Calculated properties

HfTi5AlC3 (R3m), neutral Al-on-C antisite (site 1 of 3), 40-atom cell by r2SCAN → density of states within about 0.4 eV of the Fermi level 0.525 states/eV per atom
Hf5C4N (C2/m), Ti(Hf) (site 1 of 3), site fraction 1/15 by r2SCAN → lattice constant a 5.637 Å, lattice constant b 16.27 Å, lattice constant c 3.253 Å, mean distance from the doped site to its 6 nearest neighbours 2.259 Å, change in volume per atom -1.146 %
HfZrSbAs(11-20) (P-3m1), d_slab = 5.8 Å by r2SCAN → work function 4.12 eV
Mg2Ir2Al (Immm) by HSE06 → density of states within about 0.2 eV of the Fermi level 0.238 states/eV per atom
Pt2B (P63/mmc), Cl substituting for B, 1 in 8 by MS-PBEl (remark: doubtful: it includes the strain energy of another functional's geometry) → substitution energy 4.71 eV
Hf6InN (R-3) by HISS → calculated band gap 0.00 eV
Ca4Zr3TaN8 (R-3m), As(N) (next to 3 Ca and 3 Zr), site fraction 1/16 by r2SCAN → substitution energy 3.96 eV
Au2AgSn4(10-11) (R-3m), d_slab = 7.8 Å by PBEsol (remark: doubtful: this method may have relaxed the cell to another structure than the given one) → work function 4.18 eV